DFT results

Crystal, Symmetry, Case, Method, Result, observed
ordered Ga0.75Al0.25As, "I-42m, No. 121", -, GFN1-xTB (tight binding), lowest Γ-point phonon frequency excluding acoustic modes (imaginary reported as negative) 58.78 cm⁻¹, -
AsBrNi2, "P-4m2, No. 115", -, WC, lowest Γ-point phonon frequency excluding acoustic modes (imaginary reported as negative) 81.80 cm⁻¹, -
ordered In0.625Al0.375P, "R3m, No. 160", "25% unlike-species pairs, R3m ordering", SevenNet-0 (machine-learned potential), lowest Γ-point phonon frequency excluding acoustic modes (imaginary reported as negative) 29.58 cm⁻¹, -
BP2Sb, "P-3m1, No. 164", -, r²SCAN+rVV10, lowest Γ-point phonon frequency excluding acoustic modes (imaginary reported as negative) -65.96 cm⁻¹, -
CO2Ti2, "I-4m2, No. 119", +1% [100] uniaxial strain, PET-MAD-S 1.6 (machine-learned potential), lowest Γ-point phonon frequency excluding acoustic modes (imaginary reported as negative) 167.9 cm⁻¹, -
tetragonal barium titanate, -, "(001) biaxial strain, ε = +1%", DFT (PBEsol), lowest Γ-point phonon frequency excluding acoustic modes (imaginary reported as negative) -191.6 cm⁻¹; average high-frequency dielectric constant 6.330; directionally averaged long-wavelength refractive index 2.516; optical anisotropy Δn (ne − no) -0.124, "unstrained BaTiO3 (P4mm): electronic permittivity 5.8 (from n squared), refractive index 2.4 (average), size of the birefringence 0.064 (single crystal, at 600 nm)"
tungsten trisulfide (WS3), "Pm-3m, No. 221", -, GFN1-xTB (tight binding), lowest Γ-point phonon frequency excluding acoustic modes (imaginary reported as negative) 98.31 cm⁻¹, -
GaP3Sb2, "Imm2, No. 44", -, DFT (PBEsol), lowest Γ-point phonon frequency excluding acoustic modes (imaginary reported as negative) 66.52 cm⁻¹, -
W5MoN6, P-6m2, -, PET-OMat-S (machine-learned potential), lowest Γ-point phonon frequency excluding acoustic modes (imaginary reported as negative) 40.91 cm⁻¹, -
L12 Pd3Au, Pm-3m, -1% biaxial strain in the (110) plane, DFT (PBE), lowest Γ-point phonon frequency excluding acoustic modes (imaginary reported as negative) 117.8 cm⁻¹, -
Na4TiP2O9, Cmme, "+2% uniaxial strain along [001], other dimensions held", PET-OMAD-S (machine-learned potential), lowest Γ-point phonon frequency excluding acoustic modes (imaginary reported as negative) -119.8 cm⁻¹, -
AgLiO, P4/mmm, -, DFT (PBEsol), lowest Γ-point phonon frequency excluding acoustic modes (imaginary reported as negative) 46.64 cm⁻¹, -